With r2SCAN+rVV10//rev-vdW-DF2, we obtain for the elementary step SiH$_3$N(CH$_3$)$_2$* → N(CH$_3$)$_2$* + SiH$_3$* on the Si-terminated tetragonal MoSi$_2$(112) slab bearing 16.9 additional Si adatoms per nm² (1.24 nm² surface supercell) (remark: the same calculation in rev-vdW-DF2 missed its lab check on clean surfaces' barriers; the layer has a lower arrangement that the search missed; the surface itself rearranges; the layer rearranges into a lower form than its reference) an E$_a$,app (from the gas-phase reactant) of -0.79 eV and a transition-state energy relative to that on the clean surface, both referenced to the gas phase of 0.09 eV.

Calculations on a Ga atom (bonded to 5 O; to 6 O without the defect; 2.51 Å from the defect) at an O vacancy holding two H (charge +2; as one H on metal and a hydroxyl; the missing O was bonded to 1 In and 2 Ga; nearest metals Ga at 1.9 Å, In at 2.1 Å, Ga at 2.5 Å, In at 3.1 Å and Ga at 3.5 Å) in a-InGaZnO (In:Ga:Zn = 2:3:1) with HSE06 on r2SCAN geometries (remark: such values missed their lab check; a learned potential made the glass; the sign means little, as η is near 1) yield a C_Q(⁷¹Ga) of 23.5 MHz.

With r2SCAN + T-matrix and Boltzmann transport, we obtain for a carbon interstitial in beta-Ga$_2$O$_3$ (C2/m) (direction-averaged, q = +4, n$_{def}$ = 1e20 cm⁻³, carrier-phonon scattering not included) (remark: this method missed its lab check on dopants that give free carriers; the defect's scattering is probably a little low; probably a little high, from the phonon mesh) a lattice thermal conductivity suppression (1 − κ$_L$/κ$_L$,0) at room temperature of 49 % and an additional thermal resistivity at room temperature of 52 m K/kW.

Calculations on Se on O's site in Dy2O3 (Ia-3) with r2SCAN with HSE06 band edges (remark: an unsure finite-size correction; the host's gap may be too narrow; 4f levels left out) yield an E(4+/2+) - E$_{VBM}$ of 1.17 eV and an E$_{CBM}$ - E(4+/2+) of 4.28 eV.

Calculations on antipolar orthorhombic (Pbca) ZrO2 with uncompensated vacancies on 1.56% of the O sites (clamped to the polar phase's (001) plane at 0% biaxial strain, in its own lowest orientation, Zr32O63 cell) with r2SCAN+rVV10 yield a cell volume per cation of 33.56 Å³ and an average biaxial film stress σ$_f$ (compressive negative) of -0.1 GPa.

Calculations on an In atom (bonded to 5 O; 3.17 Å from the defect) at an O vacancy holding one H (charge -1; as H on metal; the missing O was bonded to 3 In and 1 Ga; nearest metals Ga at 1.6 Å, In at 1.8 Å, In at 2.3 Å, In at 2.7 Å and In at 3.4 Å) in a-InGaZnO (In:Ga:Zn = 3:1:1) with LAK on r2SCAN geometries (remark: such values missed their lab check, which had only other elements; a learned potential made the glass; metals trap two of the electrons, and in HSE06 such forms are almost never as stable as charge +1) yield an indium-115 quadrupolar coupling C_Q of 202 MHz.

Calculations on the etch step (*Si)Si(OH)3 + H2O(g) + NH3(g) → *SiH + NH3(g) + Si(OH)4(g) (H2O breaking the last Si-Si back bond, with NH3 as the proton's relay; once the site has reacted with 2 H2O) on Si(110) with a monolayer of H (one on each outermost Si atom) (1.25 nm² supercell) with HSE06-D3(BJ)//r2SCAN+rVV10 with a ωB97M-V cluster correction (remark: not checked against measurements; may include the relief of strain in an etched pit) yield a ΣE(isolated products) − ΣE(isolated reactants) of -2.46 eV, an E(adsorbed products) − E(separated reactants) of -3.23 eV and an energy required to desorb both gaseous products of 0.77 eV.

With PBE0-D3(BJ)//ωB97X-D3(BJ), we obtain for the gas-phase dissociative electron attachment e⁻ + SeCl(OtBu) → Se(OtBu)⁻ + Cl (remark: not checked against measurements) a 0 K thermochemical threshold energy of 0.96 eV.

Calculations on a Ga atom (bonded to 5 O; 3.93 Å from the defect) at an O vacancy holding one H (charge +1; as H on metal; the missing O was bonded to 1 In and 2 Ga; nearest metals Ga at 1.7 Å, In at 2.2 Å, Ga at 2.8 Å, Ga at 3.0 Å and Ga at 3.3 Å) in amorphous InGaO_x (In/Ga = 1/5) with DFT-r2SCAN (remark: not checked against measurements; a learned potential made the glass; includes a lasting rearrangement of the glass; without the cell's charged background, about 0.2 eV higher per unit of positive charge; with the core hole its sign may differ) yield a ΔE$_B$(Ga 1s, initial state) with respect to the pristine-film Ga average of -0.24 eV and an initial-state gallium 1s core-electron binding energy minus that of the same atom without the defect of 0.08 eV.

Calculations on cation–anion codoped Pca2₁ Hf$_{0.5}$Zr$_{0.5}$O$_2$ (Al on 6.25% of cation sites, Cl on 3.12% of anion sites) (unstressed, disorder represented by a single Hf$_{15}$Zr$_{15}$Al$_2$O$_{62}$Cl$_2$ quasirandom cell) with DFT-PBEsol (remark: not checked against measurements; uncertain, as one strain is very soft) yield a B$_{VRH}$ of 178 GPa and a Hill average of the shear modulus, μ$_H$ of 93 GPa.

Calculations on vacancy-assisted platinum migration in MoN (Pnma) (Mo-site substitution plus Mo vacancy, b < c < a cell convention, element-rich limits at the elemental phases or spontaneous vacancy onset, ignoring other compounds) with RPBE on r2SCAN geometries (remark: the same calculation in r2SCAN missed its lab check; the perfect host can distort, which makes this less sure; a structure wasn't relaxed in its final electronic state; diffusion in real samples may be far faster) yield a diffusion activation energy at the equilibrium vacancy concentration under Mo-rich conditions of 2.55 eV and a diffusion activation energy at the equilibrium vacancy concentration under N-rich conditions of 2.11 eV.

With DFT-r2SCAN, we obtain for a V_N–O pair near the Al$_2$SiO$_5$/GaN(0001) heterointerface (1.5 Å deep in GaN, interface 1, Ga-face (0001) GaN/Al$_2$SiO$_5$) (remark: one site in one model; the defect moves or rebonds away from this site; not checked against measurements) a binding energy of O relative to a free O atom (positive if bound), charge state +1 before and after binding of 7.59 eV and an energy gain on capture of a neutral O atom from vacuum (Fermi level at the GaN conduction-band minimum, positive if exothermic) of 7.59 eV.

With DFT-r2SCAN, we obtain for a silicon dangling bond with two O back-bonds and one Si back-bond near the SiO$_2$/Si(110) interface (1.4 Å into the amorphous SiO2 from interface 1, total charge 0, reaction: among the atoms of Si• + H2S, a step that breaks S-H and forms Si-H) (remark: one path at one site in one model; a more direct path may be much lower; the reactants have a lower arrangement; not checked against measurements) an E$_a$ (forward) of 0.18 eV.

With HSE06-D3(BJ)//r2SCAN+rVV10, we obtain for the reaction O-H* + Zr(NMe2)4 → O-Zr(NMe2)3* + HNMe2 (first ligand exchange) on a-SiO$_2$ at a surface coverage of 4.1 OH/nm² (1.45 nm² surface cell) (remark: one patch of a glass that a learned potential made; other bonds change too; the saddle covers only a later part of the step) a calculated thin-slab band gap including surface states at the transition state of 3.83 eV.

With DFT-r2SCAN, we obtain for N bound to the Si vacancy in TiSi$_2$ (Cmcm) (energetically most favorable Si site, N adjacent to 3 Si and 2 Ti, including the cost of creating the vacancy, relative to gas-phase N$_2$ and elemental Si) (remark: not checked against measurements) a solution energy without ZPE correction of 1.23 eV and a ZPE-corrected solution energy of 1.26 eV.

With r2SCAN on r2SCAN+rVV10 geometries, we obtain for Hf in place of Zn at the 180° domain wall on (21-30) in wurtzite ZnO (an IDB* with a kink every 2½ cells, whose step moves those kinks, charge +2, one defect per 89 Å² of wall) (remark: not checked against measurements) an E$_b$ of the pristine domain wall (same wall area) of 0.486 eV.

Calculations on Ta(NMe2)5 adsorbed on bare GaAs(110) (coverage 0.74 per nm², intact) with r2SCAN+rVV10 yield a shortest bond from adsorbate Ta to surface As of 2.99 Å, a shortest bond from adsorbate N to surface Ga of 2.03 Å, a largest change in Ta-N bond length on adsorption of 0.338 Å, a largest change in C-N bond length on adsorption of 0.025 Å and a largest change in C-H bond length on adsorption of -0.013 Å.

With HSE06 + transition-state theory with a kT/h prefactor, we obtain for a threefold-coordinated Ge with a dangling bond, bonded to two Ge and one Si, near the interface of SiO$_2$ on strain-relaxed Si$_{0.25}$Ge$_{0.75}$(001) (0.5 Å into the Si0.25Ge0.75 from interface 2, total charge 0, reaction: Ge-H + H′2 → Ge-H′ + HH′) (remark: one path at one site in one model; this method missed its lab check) a log10 of the forward rate constant (s⁻¹) from the ZPE-corrected barrier at 125 °C of -24.1, a log10 of the forward rate constant (s⁻¹) from the ZPE-corrected barrier at 400 °C of -8.7, a base-10 logarithm of the reverse rate constant (s⁻¹) including zero-point energy at 125 °C of -14.4 and a base-10 logarithm of the reverse rate constant (s⁻¹) including zero-point energy at 400 °C of -3.0.

With LAK ΔSCF on r2SCAN geometries, we obtain for an O atom (neighbours Ga at 1.90 Å (which has 5 O), Zn at 1.99 Å (5 O), In at 2.10 Å (6 O); 2.47 Å from the defect) at an O vacancy (charge 0; the missing O was bonded to 1 In and 2 Ga; nearest metals Ga at 1.5 Å, Ga at 1.7 Å, In at 2.7 Å, Ga at 3.3 Å and Zn at 3.6 Å) in a-InGaZnO (In:Ga:Zn = 3:2:1) (remark: not checked against measurements; a learned potential made the glass) an O 1s binding energy relative to the average for oxygen in the defect-free film of -0.21 eV.

With RPBE, we obtain for C diffusion along the Σ7 (0001) twist grain boundary in hcp Ru (remark: the same calculation in r2SCAN missed its lab check) an E$_a$ along [3$\bar{1}$$\bar{2}$0], with any defect formation energy included of 1.77 eV, an E$_a$ along [$\bar{1}$5$\bar{4}$0], with any defect formation energy included of 1.77 eV, a minimum activation energy over directions, referenced to bulk diffusion of 0.37 eV and an activation enthalpy of s·δ·D$_{gb}$ relative to volume diffusion, lowest-energy direction of -0.84 eV.

Calculations on interstitial O near the interface of Al2O3 on cation-terminated In0.5Ga0.5As(001) (5.8 Å into the amorphous Al2O3 from interface 1, the upper cation-terminated (001) face of In0.5Ga0.5As against Al2O3, bonded to 2 Al + 1 O at charge 0, bonded to 3 Al at charge -2) with HISS (remark: one site in one model; one charge is only metastable; includes a wider rearrangement of the stack; not converged with the cell's size; the same calculation in HSE06 missed its lab check) yield a trap energy E$_T$ − E$_V$ for the 0/-2 transition, with respect to the In$_{0.5}$Ga$_{0.5}$As valence band of -0.75 eV.

With rev-vdW-DF2, we obtain for the band of the scissor of CH2 bonded to C and Ir (2 modes per cell) at the reacting site after the step ZnEt* → Zn* + Et* (earlier: ZnEt2 dissociates at its bond to Et) on bare Ir(111) (1.0 nm² cell) (remark: not checked against measurements; the product may have lower forms) an infrared band strength per cell for out-of-plane polarisation of 1.9 km/mol.

With HSE06 on r2SCAN+rVV10 geometries, we obtain for polar orthorhombic (Pca21) Hf0.5Zr0.5O2 with Lu on 6.25% of the cation sites and compensating vacancies on 1.56% of the O sites (clamped to the polar phase's (001) plane at -2% biaxial strain, in its own lowest orientation, one quasi-random Hf15Zr15Lu2O63 cell) (remark: not checked against measurements) a highest occupied state relative to that of the polar Pca2_1 film (anion alignment) of -0.08 eV and a conduction band minimum relative to that of the polar Pca21 film (aligned at the anions) of -0.05 eV.

With LAK + Landauer transport, we obtain for Si at the Σ13 (431)[-111] symmetric tilt grain boundary in fcc Cu (substituting for Cu, 1.02 solute atoms per nm²) (remark: the same calculation in r2SCAN missed its lab check on pure metals' clean boundaries; may not be converged) an added area-specific resistance vs. the undoped boundary of 0.033 fΩ m², a resistance-area product of 0.180 fΩ m², a mean probability of electron backscattering at the interface of 17.2 % and a Landauer G/A of 0.9561 ×10¹⁵ S/m².